The ligand transfer F* + SiF3Cl → Cl* + SiF4, which hands Cl to a top Ga atom (originally bonded to 3 F and 2 O) on fluorinated β-phase Ga2O3(010) with 11.6 F per square nanometre (A = 1.37 nm² per surface cell) was studied in RPBE//r2SCAN+rVV10 (remark: not checked against measurements; the ligand ends on another atom; the surface is metastable, as it has a lower form), where its reaction energy from the deepest bound state found to the separated products equals -0.52 eV. Within r2SCAN+rVV10//rev-vdW-DF2, the elementary step SiF3N(CH3)2* → N(CH3)2* + SiF3* on CoSi2(110) with mixed Co/Si termination (remark: not checked against measurements) is found to have a ΔrE for separately adsorbed species of -0.88 eV. Within optB88-vdW//rev-vdW-DF2, the reaction SiHOCH(CH3)2* → CH3CH(CH3)O* + SiH* on Si/Ti-terminated C54-TiSi2(131) (axes a < b < c) (remark: not checked against measurements) is found to have a ΔrE for separately adsorbed species of -0.42 eV. Within optB88-vdW//rev-vdW-DF2, the reaction CHCCCHCHO* + O* → CHCCCHCO* + OH* on Ir(100) (remark: not checked against measurements) is found to have a ΔrE for separately adsorbed species of -0.31 eV. Within RPBE//rev-vdW-DF2, the reaction Cu(Me-amd)* → Cu* + Me-amd* on Al/Cu-terminated η2-CuAl(001) (axes b < c < a) (Me-amd: N,N'-dimethylacetamidinate) (remark: this method puts whole depositions too far uphill) is found to have a ΔrE for separately adsorbed species of -0.51 eV. The ligand transfer F* + Si(CH3)4 → CH3* + SiF(CH3)3, which hands CH3 to a top Ga atom (originally bonded to 3 N and 3 F) on GaN(0001):F (3 F per 4 top Ga) (A = 1.40 nm² per surface cell) was studied in rev-vdW-DF2//r2SCAN+rVV10 (remark: not checked against measurements; other bonds change too; the polar slab has an unscreened field), where its ΔE (separated reactants → separated products) equals -0.76 eV and its desorption energy of the product molecule equals 0.58 eV. the reaction CH2CH* + O* → CH2C* + OH* on Rh(100) was studied in RPBE//rev-vdW-DF2 (remark: not checked against measurements), where its ΔrE for separately adsorbed species equals -0.53 eV. the cleavage of Si2H6* into SiH3SiH2* and H* on the (100) face of Co/Si-terminated CoSi predosed with 1.3 iPr-amd per square nanometre (1.56 nm² cell, iPr-amd: N,N'-diisopropylacetamidinate) was studied in rev-vdW-DF2 (remark: not checked against measurements; it may split as it lands), where its ΔrE for separately adsorbed species equals -0.66 eV. The reaction O-H* + O-P(NMe2)2* → (O)2P(NMe2)* + HNMe2 (later ligand exchange; following O-H* + P(NMe2)3 → O-P(NMe2)2* + HNMe2; the grafted P is bonded to one O of the surface) on amorphous SiO2 surface with 4.1 OH groups per square nanometer (lateral cell size 1.45 nm²) was studied in HSE06-D3(BJ)//r2SCAN+rVV10 with a CCSD(T) cluster correction (remark: not checked against measurements; one patch of a glass that a learned potential made), where its E(separated products) − E(initial state) equals 0.43 eV, its ΔE_rxn to the adsorbed products, prior to product desorption equals -0.45 eV and its desorption energy of the gaseous byproduct equals 0.88 eV. The reaction O-H* + ZrI4 → O-ZrI3* + HI (first ligand exchange) on hydroxylated monoclinic HfO2(-111), with 2.3 terminal OH and 2.3 bridging OH per nm² (1.31 nm² cell) was studied in r2SCAN+rVV10 (remark: not checked against measurements), where its ΔE from infinitely separated reactants to infinitely separated products for the best of the sites tested equals -1.97 eV. Within HSE06-D3(BJ)//r2SCAN+rVV10, the etch step *SH + *SH → *S + H2S(g) (H2S forming from SH and a neighbouring SH; once the site has reacted with 2 HF) on bare zinc-blende ZnS(110) (1.22 nm² cell) (remark: not checked against measurements; the initial surface has a lower form; the initial surface may have a lower form) is found to have a ΔEr for forming the separated products of 0.14 eV and a ΔE_rxn (to adsorbed products) of -0.66 eV. the reaction CH3CHCH2* → CH3CCH2* + H* on Al-terminated NiAl(100) was studied in rev-vdW-DF2 (remark: not checked against measurements), where its ΔrE for separately adsorbed species equals 0.13 eV. The etch step F(g) → F (on its neighbour Si), with the surface's Si-Si parted (the first reaction of F• near the Si-Si back bond of (*Si)2(*SiH)SiF) on mono-H-terminated Si(100)-(2×1) (one H bonded to each dimer atom) (A = 1.18 nm² per surface cell) was studied in rev-vdW-DF2//r2SCAN+rVV10 (remark: not checked against measurements; its electronic state is in doubt), where its reaction energy with the separated reactants as the zero of energy equals -3.64 eV. Within RPBE//rev-vdW-DF2, the reaction AlH2(EtCp)* → AlH(EtCp)* + H* on Al/Ru-terminated RuAl(110) (remark: this method puts whole depositions too far uphill; an adsorbate's ring lies on the surface, and has nearly left its metal) is found to have a ΔrE for separately adsorbed species of 0.08 eV. HCHO* → HCO* + H* on Mo(110) precovered with 4.5 N(CH3)2/nm² (lateral cell area: 1.12 nm²) was studied in r2SCAN+rVV10//rev-vdW-DF2 (remark: not checked against measurements; the layer rearranges into a higher form than its reference, and a lower one may exist), where its ΔrE for separately adsorbed species equals -0.68 eV. Within optB88-vdW//rev-vdW-DF2, the elementary step *HfNCl3 → *HfCl3 + *N on the Hf/N-terminated (100) facet of HfN (remark: this method puts whole depositions too far uphill) is found to have a ΔrE for separately adsorbed species of 2.85 eV.